crystal; system; method; remark; adsorption energy of the intact molecule, negative when bound [eV]
NH2/NH-terminated amorphous Si3N4 (4.3 NH2/nm², 4.3 NH/nm²); "tricarbonyl(trimethylenemethane)ruthenium adsorbed on a full inhibitor layer of benzotriazole (bound by benzotriazole + NH2* → C6H4N3* + NH3; 3.4 per nm²), 1.16 nm² cell"; ωB97M-V//r²SCAN+rVV10; "not checked against measurements; one patch of a glass that a learned potential made; the slab has a lower form"; -0.68
bare Ru(0001); "HfI4 adsorbed on a full inhibitor layer of aniline (bound by aniline → C6H6N* + ½ H2; 1.9 per nm²), 1.57 nm² cell"; r²SCAN+rVV10; not checked against measurements; -1.99